Simulation summary

rev-vdW-DF2 run on Si2H6 adsorbed on Ir(111) with an Cl precoverage of 7.8 nm⁻², surface cell area 1.03 nm² (remark: the layer rearranges into a higher form than its reference, and a lower one may exist; a pose with a barely broken bond is lower; an adsorbed state may be short-lived; it may split as it lands; the search may have missed a lower arrangement of the layer) finished: minimum adsorbate–surface Si–Ir distance = 2.53 Å, minimum adsorbate–surface H–Ir distance = 1.63 Å, d_max(Si-H) within the adsorbate = 1.80 Å, d(Si–Si) in the adsorbate = 2.37 Å